First-principles data

formula & symmetry & case & functional & remark & result \\
\hline
Zn2F3I & Cm, no. 8 & - & r2SCAN+D3(BJ) & - & formation energy -1.94 eV per atom \\
Ta6Cu3Ag & Amm2 & - & PET-OMAD-S (machine-learned potential) & - & lowest optical phonon frequency at Γ (imaginary shown as negative) 46.76 cm⁻¹ \\
SnNiHf & P63/mmc, no. 194 & - & DFT-r2SCAN & - & formation energy -0.40 eV per atom \\
Ta2Rh3Au & Pm & - & r2SCAN+D3(BJ)-ATM & - & electronic DOS in a window of about ±0.4 eV centered on the Fermi energy 0.610 states/eV per atom; mixing enthalpy with respect to Cmcm TaRh2 and Cmcm TaAu2 -11.63 meV atom⁻¹ \\
Ru2SrO6 & P-31m, no. 162 & (10-10) biaxial strain, ε = +1.6% & PET-MAD-S 1.6 (machine-learned potential) & - & V/N 13.9 Å^3/atom \\
Bi2SO6 & C2/c & - & DFT-PBEsol & - & calculated band gap 2.77 eV \\
AuIn3P4 & I-42m, no. 121 & - & PET-OMAD-S (machine-learned potential) & - & V/N 24.2 Å^3/atom \\
Al2Bi2BaO7 & R32, no. 155 & (0001) biaxial strain, ε = +1.5% & DFT-r2SCAN & - & lowest optical phonon frequency at Γ (imaginary shown as negative) 31.24 cm⁻¹ \\
InCsTe2 & C2, no. 5 & - & DFT (LDA) & - & electron effective mass m* 0.93 m_0 \\
HfTlLiF6 & P312, no. 149 & - & PET-OMat-S (machine-learned potential) & - & V/N 17.8 Å^3/atom \\
Ta3NbNi4Ga4 & P-43m & - & DFT-HSE06 & - & crystal density 10.33 g/cc; mean nearest-neighbour distance 2.466 Å; a-axis lattice constant 5.696 Å; mean nearest-neighbour (NN) distance of tantalum for a coordination number of 4 2.466 Å; mean nearest-neighbour (NN) distance of niobium for a coordination number of 4 2.467 Å \\
CuNiLaCa & Amm2, no. 38 & - & DFT-PBEsol & without LO-TO splitting & highest optical phonon frequency at Γ 185 cm⁻¹ \\